Computed values

With HSE06, we obtain for Y2Pd2CdHgGe4 (C222) a volume per atom of 19.6 Å3/atom.
With HSE06, we obtain for MnPt5 (Cmmm, #65) a volume per atom of 15.1 Å3/atom.
Calculations on ordered Ge0.75Si0.25 (R3m, #160) with PBEsol yield a volume per atom of 22.0 Å3/atom.
Calculations on NbWCuAl3 (R3m, #160) with r2SCAN yield a volume per atom of 14.4 Å3/atom.